crystal  theory  remark  ΦBn [eV]  ΦBp [eV]
NbN/InGaP₂(110) interface  r2SCAN with HSE06 band edges  this method failed a lab check: a barrier's change between two contacts on one III–V crystal; this method failed a lab check: a barrier's change between two nitrides or other such compounds on Si or Ge  0.90  0.83